Simulation summary

With PBE, we obtain for La2ScAlO6 (P4/mmm) a lattice parameter a of 3.974 Å, a c of 7.807 Å, a ρ of 6.004 g/cm3, an average nearest-neighbour interatomic distance of 2.089 Å, a smallest first-neighbour distance of aluminum of 1.827 Å and a maximum first-shell bond length around aluminum of 1.987 Å.